aqueous cleavage of the Sb-O bond of Sb(OH)2-OSb(OH)2 (a cluster model of the native oxide of a III-V compound of Sb) by water, associative pathway in pure water, 3 extra explicit H2O by ωB97M-V/C-PCM//B3LYP-D4 (remark: this method missed its lab check; no saddle was found, so a constrained structure stands in for it) => Gibbs energy of the fourth transition state relative to the separated reactants (Sb-O breaks, 25 °C) 29.2 kJ/mol
reaction 3 Rh(CH2CHCH2)3(g) + 8 SiH3Cl(g) → Rh3Si4(s) + 9 CH3CHCH2(g) + 4 SiCl2(g) + 15/2 H2(g) by optB88-vdW//rev-vdW-DF2 (remark: this method missed its lab check, putting depositions too far uphill) => electronic reaction energy -5.62 eV, reaction free energy with each gas at 1 bar (200 °C) -12.41 eV, reaction free energy with each gas at 1 bar (300 °C) -13.83 eV, reaction free energy with each gas at 1 bar (400 °C) -15.24 eV
otherwise H-terminated Si(110), band of the bend of SiH bonded to three Si (4 modes per cell) at the reacting site before the step Si2H6(g) → SiH3* + SiH3* (at two bonded surface atoms (bare Ge and bare Ge)), in-plane cell area of 1.3 nm² by PBEsol (remark: not checked against measurements; rough, from few k-points) => infrared intensity (per cell, summed over both in-plane directions) 1100 km/mol
amorphous Al2O3 with 7.2 OH per nm², surface O atom (bonded to 3 Al; accepting an H bond from O; 2.9 Å below the adsorbate-free surface's top heavy atom) beside intact adsorbed SiCl4, coverage 0.90 per nm² by r²SCAN+rVV10 (remark: one small patch, and a learned potential made the glass; the surface is metastable, as it has a lower form; a bond of the surface opens) => shortest bond length O-Al 1.77 Å, longest bond length O-Al 1.89 Å, hydrogen-bond length from H to its acceptor (accepted from O) 1.75 Å
isolated Li atom on defective free-standing ML 1H-TaS₂ (one V_S, upper S sublayer) by rev-vdW-DF2 (remark: not checked against measurements) => barrier to pass through the sheet from where it lands (from above) 3.73 eV, barrier to pass through the sheet from where it lands (from below) 3.48 eV
Si(001)-(2×1):H with one As atom immediately below the reaction site, which is itself not part of the H coverage, reaction Cl* + H* → HCl(g) (recombinative desorption) at the two atoms of one dimer (Si-Cl and Si-H), A = 2.36 nm² per surface cell by RPBE//r²SCAN+rVV10 (remark: r2SCAN+rVV10 missed its lab check on barriers; its electronic state is in doubt) => overall barrier (largest rise from any state to a later one, desorption included) 1.93 eV
the aqueous half-reaction [Sb(OH)6]⁻ + 2 H⁺ + 2 e⁻ ⇌ [Sb(OH)4]⁻ + 2 H2O by PBE0-D3(BJ)/SMD//B3LYP-D4 with 12 explicit outer waters (remark: the method's mean absolute error on like measurements is 0.19 V) => standard reduction potential vs SHE 0.39 V
gas-phase reaction GeCl3(OSiH3) → GeCl3 + OSiH3 by a collision-limit estimate on PBE0-D3(BJ) (remark: not checked against measurements) => log10 of an upper bound on the high-pressure rate constant in s⁻¹ (200 °C) -25.9, log10 of an upper bound on the high-pressure rate constant in s⁻¹ (300 °C) -18.1, log10 of an upper bound on the high-pressure rate constant in s⁻¹ (400 °C) -12.7
aqueous reaction SiF₃-NHSi(OH)₃ + OH⁻ (Si–N scission, SiN_x cluster model), with 3 extra explicit water molecules and 1 M etchant, via an associative route by ωB97M-V/SMD//B3LYP-D4 (remark: this method missed its lab check; ωB97M-V's Si-N barriers are far below those from measured etch rates) => gas-phase electronic part of the Gibbs energy barrier at 25 °C 56.0 kJ/mol, continuum solvation part of the Gibbs energy barrier at 25 °C 6.7 kJ/mol, zero-point part of the Gibbs energy barrier at 25 °C -6.0 kJ/mol, thermal enthalpy part of the Gibbs energy barrier at 25 °C -6.7 kJ/mol, entropic (-TΔS) part of the Gibbs energy barrier at 25 °C 15.8 kJ/mol
clean Ru(0001), reaction NH2* → NH* + H* (ligand's decomposition on a metal; following NH3 → NH2* + H), A = 1.01 nm² per surface cell by r²SCAN+rVV10 => Bader charge of the reacting N atom at the transition state -1.06 e, Bader charge of the reacting H atom at the transition state 0.11 e
a free-standing (111) film of 5 cation layers cut from rhombohedral (R3) HfO2, indexed on a 5.1 × 5.1 × 5.1 Å cell, at +1.5% biaxial strain, bare, faces named by its polarization as cut by PBEsol on r²SCAN+rVV10 geometries (remark: not checked against measurements; the film left that phase as it relaxed, and what it became depends on the search) => excess energy per surface area (mean of both faces, relative to the equally strained crystal) 0.938 J/m², energy relative to the bulk monoclinic (P21/c) phase without strain 475.4 meV per cation, vacuum level at the polarization's positive face minus that at its negative face -1.92 eV
baddeleyite (ZrO₂), (Al_Zr + F_O) complex, q = 0, 3-fold coordinated O site, host O–Zr bond lengths 2.05–2.16 Å by r2SCAN => Bader charge of O (mean over 2 atoms 3.8 Å from the defect's centre) -1.33 e, Bader charge of O (one atom 5.2 Å from the defect's centre) -1.35 e, Bader charge of O (one atom 5.3 Å from the defect's centre) -1.31 e
amorphous InGaZnO₄ (a-InGaZnO₄), H atom (of a hydroxyl; nearest O at 0.988 and 1.87 Å; its O has Ga at 1.90 Å (which has 4 O), In at 2.25 Å (6 O)) at interstitial H (charge -1; as a hydroxyl; nearest metals Ga at 2.4 Å, In at 2.6 Å, Ga at 2.7 Å, Zn at 2.8 Å and In at 3.3 Å) by HSE06 on r²SCAN geometries (remark: such values missed their lab check, which had only other elements; a learned potential made the glass; it may ionize in a larger cell; metals trap two of the electrons, and in HSE06 such forms are almost never as stable as charge +1) => quadrupole coupling C_Q of ²H 0.231 MHz, field-gradient asymmetry η 0.08
gas-phase ligand exchange Ir(Me-amd)(CO)2 + BH3 → IrH(CO)2 + BH2N(C(CH3)(NCH3))(CH3), Me-amd: N,N'-dimethylacetamidinate by transition-state theory with Eckart tunneling on PBE0-D3(BJ)//ωB97X-D3(BJ) (remark: not checked against measurements; in ωB97M-V at 300 °C it's limited by the products' separation, so only an upper bound; overstated, as the saddle lies below the reactants; the pair may be trapped as a complex) => log10 of the rate constant in cm³ molecule⁻¹ s⁻¹ (100 °C, high-pressure limit) -10.3, log10 of the rate constant in cm³ molecule⁻¹ s⁻¹ (200 °C, high-pressure limit) -9.7, log10 of the rate constant in cm³ molecule⁻¹ s⁻¹ (300 °C, high-pressure limit) -9.4, log10 of the rate constant in cm³ molecule⁻¹ s⁻¹ (400 °C, high-pressure limit) -9.2
Mg (single atom) / free-standing pristine 1L 1H-WSe₂, at the transition state for crossing the sheet by r²SCAN+rVV10 => distance from the sheet's mid-plane 0.68 Å, Bader charge of Mg 1.60 e, Hirshfeld moment of Mg 0.08 μB, net spin moment 0 μB, shortest Mg-Se distance 2.31 Å, shortest Mg-W distance 2.53 Å
single Ti atom on a pristine graphene monolayer without a substrate, as adsorbed by r²SCAN+rVV10 => Bader charge of Ti 0.78 e, Hirshfeld moment of Ti 2.68 μB, net spin moment 3.34 μB, shortest Ti-C distance 2.37 Å